r²SCAN run on amorphous InGaZnO4 (cooled at 270 K/ps), 11 O atoms (those within 4 Å of the defect) at an O vacancy holding one H (charge +1; as H on metal; the missing O was bonded to 1 In and 2 Ga; nearest metals Ga at 1.8 Å, Ga at 2.0 Å, In at 2.5 Å, In at 3.2 Å and Zn at 3.2 Å) (remark: not checked against measurements; a learned potential made the glass; includes a lasting rearrangement of the glass; without the cell's charged background, about 0.2 eV higher per unit of positive charge) finished: mean initial-state O 1s binding-energy shift (relative to the same atoms without the defect) = 0.34 eV